DFT results

We ran HSE06@PBE on NaBCl4 (space group Cmcm) and found that its theoretical lowest direct bandgap is 7.284 eV. When Fe2P-type Ni₂P (-2.4% uniaxial strain along [0001]) is calculated with r²SCAN, the DOS near EF (about ±0.2 eV) is 0.551 states/eV per atom and the uniaxial stress (tension positive) is -3.419 GPa. When YIn₂AlN₄ (space group I4/mmm, No. 139) (at 2 GPa) is calculated with HSE03, the theoretical lowest direct bandgap is 1.476 eV. When HfTi₃Si₄ (space group P2₁/m, No. 11) (P21/m order with 40% unlike pairs) is calculated with DFT-LDA, the V/N is 14.8 Å3/atom. When Na₇AgB₄O₁₀ (space group P1, No. 1) is calculated with PBE+D3 (remark: doubtful), the orientationally averaged effective hole mass (harmonic average) is 8.362 m_0. When wurtzite HgTe (space group P6₃mc, No. 186) (+2.4% biaxial strain in the (11-20) plane) is calculated with GGA-PBE, the lattice parameter a is 4.762 Å, the lattice parameter c is 7.903 Å, the mass per unit volume is 7.186 g/cm³, the mean distance to the closest neighbouring atom is 2.898 Å, the shortest Hg nearest-neighbour distance is 2.898 Å and the distance from mercury to the furthest atom in its first coordination sphere is 2.930 Å. Experimentally, unstrained HgTe (cubic, F-43m) has a density of 8.09 g/cm³. We ran GGA-PBE on Nb₃N₂ (space group R3̄m, No. 166) (on the lattice of Hf3N2) and found that its DOS near EF (about ±0.2 eV) is 0.508 states/eV per atom. We ran GGA-PBEsol on SnSiO₄ (space group P2₁/c, No. 14) (-1.2% biaxial strain in the (001) plane) and found that its theoretical band-gap energy is 2.21 eV. We ran GGA-PBEsol on Si₂GeO₆ (space group C222, No. 21) (+1% uniaxial strain along [100]) (remark: doubtful) and found that its orientationally averaged effective hole mass (harmonic average) is 2.829 m_0. We ran GGA-PBEsol on InGa₃N₄ (space group P3m1, No. 156) (+1% biaxial strain in the (0001) plane) and found that its strain energy Es is 2.531 meV/atom and its mean biaxial stress (tension positive) is 3.404 GPa. When Au₄PbSnP₄ (space group Amm2, No. 38) (-0.75% biaxial strain in the (001) plane) is calculated with GGA-PBE, the strain energy Es is 1.227 meV/atom and the mean biaxial stress (tension positive) is -1.287 GPa. We ran GGA-PBE on Ta₄N₅ (space group I4/m, No. 87) and found that its V/N is 11.3 Å3/atom. We ran GGA-PBEsol on Fe7Mo (space group Im-3m) (on the lattice of Fe7Co) and found that its DOS near EF (about ±0.2 eV) is 0.691 states/eV per atom, its spin polarization P close to the Fermi level is 12.04 % and its largest on-site spin moment is 2.283 μ_B. We ran GGA-PBEsol on Ti₅Ga₄ (space group P6₃/mcm, No. 193) (+2% uniaxial strain along [0001]) and found that its DOS near EF (about ±0.4 eV) is 1.061 states/eV per atom, its strain energy Es is 3.238 meV/atom and its uniaxial stress (tension positive) is 3.733 GPa. We ran vdW-DF-C09 on InOF (space group Fddd, No. 70) (remark: without LO-TO splitting) and found that its maximum zone-center phonon frequency (no LO-TO splitting) is 603 cm-1. When Ru₄Cu₃Al₃ (space group C2/m, No. 12) (+3% biaxial strain in the (001) plane) is calculated with r²SCAN, the V/N is 13.2 Å3/atom.